At the DFT-r2SCAN level, Co substituting for Hf (Co_Hf) in monoclinic HfO2 [#14] (N↑ − N↓ equivalent to 3 μB at q = +2 and 2 μB at q = +1, higher-lying local minimum at q = +2) (remark: the same atoms are lower as another defect; the spin is unsure; one charge would lose its carrier to a band) shows a mass-weighted displacement ΔQ between charge states +2 and +1 of 2.25 amu^½ Å and a largest single-atom relaxation between charge states +2 and +1 of 0.13 Å. According to DFT-HSE06, Y on Si's site in β-Si3N4 [P63/m] (net spin 1 μB at charge -2 and 0 μB at charge -3, in a metastable form at charge -2) (remark: one charge is never the lowest (negative U)) has a mass-weighted displacement ΔQ between charge states -2 and -3 of 3.97 amu^½ Å and a largest single-atom relaxation between charge states -2 and -3 of 0.56 Å. According to DFT-r2SCAN, Be substituting for Si (Be_Si) in low quartz (SiO2) (net spin moment: 0 μB for charge 0, 1 μB for charge -1) (remark: the spin is unsure) has a mass-weighted displacement ΔQ between charge states 0 and -1 of 9.02 amu^½ Å and a largest single-atom relaxation between charge states 0 and -1 of 1.01 Å. According to DD-r²SCAN, interstitial Ge in diamond cubic Si [Fd-3m] (net spin 0 μB at charge 0 and 1 μB at charge -1) has a mass-weighted displacement ΔQ between charge states 0 and -1 of 1.17 amu^½ Å and a largest single-atom relaxation between charge states 0 and -1 of 0.08 Å. According to DFT-r2SCAN, a Ga monovacancy (V_Ga) in wurtzite GaN [#186] (net spin moment: 2 μB for charge -1, 1 μB for charge -2) has a mass-weighted displacement ΔQ between charge states -1 and -2 of 1.32 amu^½ Å and a largest single-atom relaxation between charge states -1 and -2 of 0.08 Å. According to DFT-r2SCAN, N on O's site next to a vacancy of O in InGaZnO4 [P2/m] (with its cations ordered, on the O site with 2 Ga + 2 Zn neighbours at a mean 2.03 Å and the O site with 3 In + 1 Zn neighbours at a mean 2.12 Å, net spin 0 μB at charge +3 and 1 μB at charge +2) (remark: one charge is never the lowest (negative U); the pair isn't bound at some charges; an unsure charge correction; one charge would lose its carrier to a band) has a mass-weighted displacement ΔQ between charge states +3 and +2 of 9.88 amu^½ Å and a largest single-atom relaxation between charge states +3 and +2 of 1.59 Å. At the DFT-r2SCAN level, a vacancy–Cl defect pair (V_C–Cl_C) in 4H-SiC (both defect sites at hexagonal (h) C positions, net magnetization 1 μB in charge state +2 and 0 μB in charge state +1, with charge state +2 in a metastable structure) shows a mass-weighted displacement ΔQ between charge states +2 and +1 of 1.43 amu^½ Å and a largest single-atom relaxation between charge states +2 and +1 of 0.23 Å. At the DFT-r2SCAN level, a substitutional Ag dopant (Ag_Ge) in α-Ge (net spin moment: 0 μB for charge +1, 1 μB for charge 0) (remark: the spin is unsure; depends on the cell's size) shows a mass-weighted displacement ΔQ between charge states +1 and 0 of 1.91 amu^½ Å and a largest single-atom relaxation between charge states +1 and 0 of 0.07 Å. According to DFT-r2SCAN, a Si interstitial (Si_i) in zinc-blende SiGe (ordered compound, not a random alloy, M_tot(q = +2) = 0 μB, M_tot(q = +1) = 1 μB) (remark: it has rearranged away from the named sites; one charge is never the lowest (negative U)) has a mass-weighted displacement ΔQ between charge states +2 and +1 of 7.33 amu^½ Å and a largest single-atom relaxation between charge states +2 and +1 of 0.67 Å.